DFT results

crystal & space group & functional & lowest zone-centre optic mode frequency (negative when imaginary) [cm⁻¹] \\
\hline
Zr8Cr & I4/mmm & PBEsol & -40.65 \\